Computed values

With DFT-PBEsol, we obtain for Ga4Sb3P (P-43m) (remark: doubtful: it includes the strain energy of another functional's geometry) an energy of mixing from GaSb and GaP in the F-43m structure of 43.02 meV/atom.